niobium ruthenium nitride (NbRuN) [P4/nmm, No. 129] was studied in r2SCAN+SOC, where its density of states within about 0.4 eV of the Fermi level equals 0.611 states/eV per atom. Within DFT-PBEsol, substitutional Se on the S site (next to 2 Nb and 1 Ta) in a sheet of hafnium tantalum niobium sulfide (HfTaNb$_{2}$S$_{8}$) (1 in every 24 substituted) is found to have a density of states within about 0.4 eV of the Fermi level of 0.363 states/eV per atom. A neutral vacant Ir site in titanium iridium boride (Ti$_{2}$Ir$_{6}$B) [Fm$\bar{3}$m, No. 225] (36 atoms per supercell) was studied in r2SCAN+SOC, where its density of states within about 0.4 eV of the Fermi level equals 0.366 states/eV per atom. Li$_{2}$RhAl intermetallic [F$\bar{4}$3m, No. 216] was studied in DFT (r2SCAN), where its density of states within about 0.4 eV of the Fermi level equals 0.287 states/eV per atom. Within DFT (r2SCAN), substitutional N on the O site in double perovskite Ba$_{2}$NiOsO$_{6}$ (1 in every 24 substituted) is found to have a density of states within about 0.4 eV of the Fermi level of 0.287 states/eV per atom, a spin polarisation near the Fermi level of 98.51 %, a net spin moment of the cell of 15 μB and a largest spin moment on one atom of 1.736 μB. Within DFT (r2SCAN), a neutral vacant Ir site in scandium iridium palladium silicide (Sc$_{2}$IrPd$_{3}$Si$_{4}$) [P$\bar{4}$m2, No. 115] (40 atoms per supercell) is found to have a density of states within about 0.4 eV of the Fermi level of 0.420 states/eV per atom. Within hybrid DFT (HSE06), substitutional Co on the Ru site in L12 NbRu$_{3}$ (8.33% Co doping) is found to have a density of states within about 0.4 eV of the Fermi level of 0.819 states/eV per atom. Within DFT-PBEsol, substitutional Cd on the In site in MgLaAgIn intermetallic [F$\bar{4}$3m, No. 216] (1 in every 8 substituted) is found to have a density of states within about 0.4 eV of the Fermi level of 0.418 states/eV per atom. Within HSE03, substitutional As on the N site (next to 1 Hf, 4 Nb and 1 Ti) in hafnium titanium niobium nitride (HfTi$_{2}$NbN$_{4}$) [P4mm, No. 99] (1 in every 16 substituted) is found to have a density of states within about 0.4 eV of the Fermi level of 0.257 states/eV per atom. Within rVV10, Ta9AsTe17 [Cm] is found to have a density of states within about 0.4 eV of the Fermi level of 0.428 states/eV per atom. Within DFT-PBEsol, V4N3 [I4/mmm] is found to have a density of states within about 0.4 eV of the Fermi level of 0.653 states/eV per atom. zirconium gallium antimonide (Zr$_{2}$GaSb$_{3}$) [P$\bar{4}$m2, No. 115] was studied in DFT (LDA), where its density of states within about 0.4 eV of the Fermi level equals 0.388 states/eV per atom. Within HSE12, substitutional Zn on the Pt site in platinum germanide (PtGe$_{2}$) [Pnnm, No. 58] (1 in every 8 substituted) is found to have a density of states within about 0.4 eV of the Fermi level of 0.221 states/eV per atom. A neutral vacant In site (6-fold site) in Pd$_{2}$CuIn$_{4}$ intermetallic [R$\bar{3}$m, No. 166] (28 atoms per supercell) was studied in hybrid DFT (HSE06), where its density of states within about 0.4 eV of the Fermi level equals 0.387 states/eV per atom. Within DFT-PBEsol, Zr$_{2}$Pd$_{9}$Zn intermetallic [P4/mmm, No. 123] is found to have a density of states within about 0.4 eV of the Fermi level of 0.514 states/eV per atom. Substitutional Ga on the Si site in lanthanum rhodium silicide (La$_{2}$RhSi$_{3}$) [P6/mmm, No. 191] (1 in every 12 substituted) was studied in r2SCAN+SOC, where its density of states within about 0.4 eV of the Fermi level equals 0.462 states/eV per atom. Within HISS, Sr2RuRhGe2 [P-4m2] is found to have a density of states within about 0.4 eV of the Fermi level of 0.418 states/eV per atom. Within TM, Mg$_{6}$Si$_{3}$Ge [Amm2, No. 38] is found to have a density of states within about 0.4 eV of the Fermi level of 0.282 states/eV per atom and an energy of mixing from Mg3Si2 and Mg3Ge2 in the P4/mbm structure of 0.068 meV/atom. Within DFT (r2SCAN), substitutional Ge on the Sn site in BaAu$_{2}$AlSn intermetallic [Cmme, No. 67] (1 in every 6 substituted) is found to have a density of states within about 0.4 eV of the Fermi level of 0.439 states/eV per atom. Within vdW-DF2, CaZrCu$_{2}$ intermetallic [P4/mmm, No. 123] is found to have a density of states within about 0.4 eV of the Fermi level of 0.828 states/eV per atom. A neutral interstitial O atom in chromium nickel germanide (CrNiGe) [Cmcm, No. 63] (24 atoms per supercell) was studied in DFT-PBEsol, where its density of states within about 0.4 eV of the Fermi level equals 0.663 states/eV per atom, its net spin moment of the cell equals 0.001 μB and its largest spin moment on one atom equals 2.336 μB. A neutral Ag vacancy (site 1 of 2) in Ba2Ag [P31m] (27-atom cell) was studied in HSEsol, where its density of states within about 0.4 eV of the Fermi level equals 0.932 states/eV per atom. Within hybrid DFT (HSE06), Ca4Ir4SO13 [P1] (middle pair) (remark: doubtful: the cells may differ in a second way, such as a distortion that only some of them made, so their differences needn't come from the stated change) is found to have a density of states within about 0.4 eV of the Fermi level of 0.287 states/eV per atom. Substitutional In on the Sn site in U$_{2}$Fe$_{2}$Sn intermetallic [P4/mbm, No. 127] (25% In doping) was studied in OFR2 (remark: doubtful: the average over energy may be far from the value at the Fermi level itself, and can even change the other way), where its density of states within about 0.4 eV of the Fermi level equals 1.315 states/eV per atom. Within DFT-PBEsol, In substituting for Ru in Ru2B3 [P63/mmc] (1 in 16) is found to have a density of states within about 0.4 eV of the Fermi level of 0.255 states/eV per atom. Substitutional In on the Cu site in Cu$_{2}$SiTe$_{4}$ [P$\bar{4}$2m, No. 111] (1 in every 8 substituted) was studied in DFT (r2SCAN), where its density of states within about 0.4 eV of the Fermi level equals 0.599 states/eV per atom. Within DFT-PBEsol, HfZrTi2As2 [Cmcm] is found to have a density of states within about 0.4 eV of the Fermi level of 0.581 states/eV per atom, a shear modulus (Hill average) of 76.67 GPa, a Young's modulus (Hill average) of 196.8 GPa, a Poisson's ratio (Hill average) of 0.284, a longitudinal speed of sound in a polycrystal of 5.503 km/s and a transverse speed of sound in a polycrystal of 3.024 km/s. Substitutional Al on the Zn site in Mg$_{3}$Zn$_{2}$ intermetallic [C2/m, No. 12] (1 in every 12 substituted) was studied in DFT (r2SCAN), where its density of states within about 0.4 eV of the Fermi level equals 0.289 states/eV per atom. TiIr$_{2}$In intermetallic [P4/mmm, No. 123] was studied in hybrid DFT (HSE06), where its density of states within about 0.4 eV of the Fermi level equals 0.276 states/eV per atom. Sc$_{2}$Pt$_{9}$Ni intermetallic [P4/mmm, No. 123] was studied in DFT (r2SCAN), where its density of states within about 0.4 eV of the Fermi level equals 0.930 states/eV per atom. Within optB88-vdW, substitutional Ca on the Sr site in SrZn$_{2}$Al$_{6}$ intermetallic [P4/mmm, No. 123] (1 in every 4 substituted) (remark: doubtful) is found to have a density of states within about 0.4 eV of the Fermi level of 0.403 states/eV per atom. Sb substituting for P in WPO5 [C2/c] (1 in 4) was studied in r2SCAN+SOC (remark: doubtful: the average over energy may be far from the value at the Fermi level itself, and can even change the other way), where its density of states within about 0.4 eV of the Fermi level equals 0.252 states/eV per atom.